Computed values

When tetragonal ordered AlP0.5As0.5 (space group I-42d) is calculated with PBEsol (remark: doubtful), the electron effective mass m* is 0.31 m_0.